DFT results

With r2SCAN+rVV10, we obtain for the (10-11) surface plane of Ti5Sn3 (#193) an electron work function of 4.01 eV.

With PBEsol, on the structure from HSE06, we obtain for double perovskite Ba2YSbO6 an electronic part of the relative permittivity from the PBEsol functional of 4.32.

With r2SCAN, we obtain for BaSrAuSi3 (#69) an incompressibility of 66 GPa.

With r2SCAN+U, we obtain for Gd3CuO6 (#2) (temperature: 300) a Γ_4ph/Γ_total of heat-carrying phonons at 300 K (r2SCAN+U, BTE) of 12.5 % and a mean free path at which the normalized cumulative κph reaches 0.5 at 300 K in r²SCAN+U BTE calculations of 18.8 nm.

Calculations on AgCdInS3 (#8) with strained cells' stresses (r2SCAN+rVV10) yield a longitudinal modulus M passed to AMSET of 80 GPa.

Calculations on the (201) surface plane of Sc4Sb3S (#65) with PBEsol yield an electron work function of 4.00 eV.

Calculations on MgCr2O4 (Fd-3m) with r2SCAN+U yield a G-modulus of 77 GPa and an E-modulus of 202 GPa.

With HSE06, with r2SCAN's spin-orbit correction, we obtain for As16S17 (#1) a calculated absorber energy bandgap (Eg) in the photodiode of 2.53 eV.